Calculated properties

Ni(iPr-dad)2 plus N$_2$H$_4$ thermal ALD route to Ni on Ni(111), precursor dosed first, doses: 10 Pa for 2 s then 100 Pa for 10 s, with 5 s purges, iPr-dad: 1,4-diisopropyl-1,4-diazabutadiene by a mean-field microkinetic model on rev-vdW-DF2 (worse than guessing on published processes) (remark: this model missed its lab check; the model has no sink for the precursor's carbon, so any that stays limits growth; no sign that the precursor is stable; saturation is unsure, as dense layers rebuild the surface; the precursor may go on decomposing, so the real window may end far lower; the film may be impure) → upper temperature limit of the ALD window (scanned from 50 to 400 °C) 400 °C
two-step thermal ALD of Ru on Ru(0001), with a [RuCl2(CO)3]2 dose followed by a H2O dose, doses: 10 Pa for 2 s then 100 Pa for 10 s, with 5 s purges by a mean-field microkinetic model on RPBE//rev-vdW-DF2 (worse than guessing on published processes) (remark: this model missed its lab check; the model has no sink for the precursor's carbon, so any that stays limits growth) → low-temperature edge of the ALD window for temperatures scanned from 50 to 400 °C 275 °C
substitutional Ti on the Ir site at the Σ3 (112)[1$\bar{1}$0] symmetric tilt grain boundary of CsCl-type IrAl, solute on the roomiest Ir site, 0.88 nm² of boundary per solute atom by DFT-r2SCAN (remark: not checked against measurements) → ΔE$_{seg}$ from a substitutional site in bulk IrAl (negative = attractive) -0.36 eV
bare Ta(110), C atom (bonded to 3 H and Si; one of 2 alike) of intact adsorbed SiMe2(NMe2)2, coverage 0.81 per nm² by r²SCAN ΔSCF on r²SCAN+rVV10 geometries (remark: its lab check passed, but had no case like this; at best metastable, as a reacted form is lower) → C 1s core-level binding energy relative to E$_F$ (calibrated against one experimental peak) 284.66 eV
fluorinated α-Al2O3(0001), with 10.2 F per nm², reaction Al* + 3 F* + HCl(g) → Al vacancy + AlF2Cl(g) + HF(g) at a top Al atom (originally bonded to 3 F and 3 O), in a rebuilt form of the surface, 1.37 nm² cell by r²SCAN+rVV10 (remark: this method missed its lab check on which materials etch; the surface has many rebuilt forms, and lower ones may exist) → energy change of the overall reaction per etched atom 5.01 eV
hexagonal BN, B-site Si, total spin moment of 0 μB in the +1 charge state and 1 μB in the 0 charge state by HSE06 + one-dimensional multiphonon theory (remark: one vibration describes it poorly; from an extrapolated curve; near or past the s-wave limit, so it only shows fast capture; such values missed their lab check badly, and real capture can be far faster) → direct multiphonon electron capture cross-section at 300 K, charge state +1 3.8e-13 cm², direct multiphonon electron capture cross-section at 150 K, charge state +1 8.2e-13 cm², direct multiphonon electron capture cross-section at 450 K, charge state +1 2.3e-13 cm², direct multiphonon rate coefficient for electron capture at T = 300 K into the defect with initial charge q = +1 4.1e-06 cm³/s, activation energy of the electron capture cross-section near 300 K, charge state +1 -0.03 eV
alpha-quartz SiO$_2$, pair made of Si-site Zr and Si-site Ge, charge -1, spin 1/2, about C1 symmetry, nucleus: O with 1 Ge at 1.80 Å and 1 Zr at 1.92 Å, 1.8 Å from the atom with the most spin by DFT-HSE06 (remark: a lower, rearranged state exists) → isotropic part of the ¹⁷O hyperfine tensor -10.9 MHz, anisotropic ¹⁷O hyperfine coupling constant b (A∥ = a + 2b) -4.30 MHz, ¹⁷O C$_Q$ -3.61 MHz, quadrupole asymmetry parameter 0.34, net unpaired spin inside the atomic Voronoi polyhedron 0.024 electrons, s contribution to the site's PAW-sphere spin magnetisation 0.001 electrons
adsorbate-free TiN(100), one impact of a neutral 35 eV Ar atom, 0° incidence, aimed 0.1 Å from the midpoint of the widest opening between the uppermost atoms, line of flight 1.40 Å from a top-layer N atom and 1.58 Å from a second top-layer N atom, T$_{slab}$ = 0 K by PBEsol molecular dynamics (remark: not checked against measurements; one trajectory, not a mean) → reflected Ar kinetic energy 7.28 eV, energy ratio E$_1$/E$_0$ of the scattered Ar projectile 20.8 %
Al substitution for Ta at the (10$\bar{1}$2) TB in WC-type TaN, site of lowest segregation energy, one solute atom per 0.69 nm² by DFT-r2SCAN → shortest Al-N distance from the solute 2.03 angstrom, shortest Al-Ta distance from the solute 2.76 angstrom, Q$_{Bader}$(Al solute) 2.11 e, Voronoi volume of the Al solute 12.4 Å³
rutile GeO$_2$ (P4$_2$/mnm, #136), Ta interstitial defect, in the lowest-energy configuration along its migration path by DFT-HSE06 (remark: a rival form or path lies close; not checked against measurements) → algebraically smallest eigenvalue of P$_{ij}$, the elastic dipole tensor, in the +3 charge state with E$_F$ at the valence-band edge (positive if the crystal expands) 41.8 eV, middle of the three eigenvalues of the elastic dipole P, charge state q = +3, Fermi level pinned at the VBM, P > 0 for expansion 54.3 eV, largest principal value of the elastic dipole tensor in charge state +3 with the Fermi level at the VBM (positive for lattice expansion) 57.4 eV
the reaction WCl5(g) + 5/2 HCOOH(g) → W(s) + 5/2 CO2(g) + 5 HCl(g) by ωB97M(2) with measured sublimation enthalpies (remark: the same calculation in ωB97M-V missed its lab check) → heat of reaction at 298 K (ΔH) -0.13 eV
the third transition state in the aqueous cleavage of the Si-O bond of Si(NH2)3-OSiH3 (a cluster model of silicon oxynitride) by two HF, 3 further explicit waters, etchant at 1 mol/L, its parts already together, associative path; at this point: Si-F forms by B3LYP-D4/C-PCM → internuclear distance of the scissile Si–O bond to the leaving group 1.668 angstrom, absolute value of the imaginary frequency 48 cm⁻¹, silicon–fluorine separation along the forming bond 2.801 angstrom, angle between the forming bond and the leaving-group bond 77 deg
monoclinic HfO2 (P21/c), W on Hf's site next to interstitial O, charge -1, spin 1/2, about C1 symmetry by DD-PBE0 on HSE06 geometries → net unpaired spin on all hafnium atoms combined 0.02 electrons, net unpaired spin on all oxygen atoms combined 0.21 electrons, net unpaired spin on all tungsten atoms combined 0.77 electrons
additional F atom in a-Ru$_{37}$Ta$_{37}$N$_{26}$, one supercell, rate-limiting saddle of the lowest-barrier percolating path, Ta at 2.07 and 2.12 Å and Ru at 2.17 Å nearby, without ZPE by PBEsol on rescaled r²SCAN geometries (remark: not checked against measurements; a most stable site has a host atom moved to another place, and a lower one may have been missed; for H in metallic glasses such barriers are mostly above the measured ones; a learned potential made the glass) → E$_a$ for diffusion 2.62 eV
monoclinic ZrO$_2$, pair made of a F interstitial defect and Zr-site Nb, charge +1, spin 1/2, about C1 symmetry, nucleus: Zr with 7 O at 2.05 to 2.28 Å, 4.27 Å from the atom with the most spin by DD-PBE0 on HSE06 geometries (remark: a lower, rearranged state exists; the isotropic part lacks core polarization) → b(⁹¹Zr) (axial hf coupling, A∥ = a + 2b) -2.69 MHz
V_O with 2 N substituting for 2 adjacent O, near the amorphous HfO$_2$/amorphous In$_2$O$_3$ interface, a-HfO$_2$ side of interface 1, d = 2.0 Å by TASK (remark: one site in one model; shallow levels aren't counted; the defect moves or rebonds away from this site; a nearby site is lower; a lower state of another sort isn't counted; includes a wider rearrangement of the stack; a more oxidized form may be more stable) → q(E$_F$ = E$_{VBM}$), a-In$_2$O$_3$ 6 e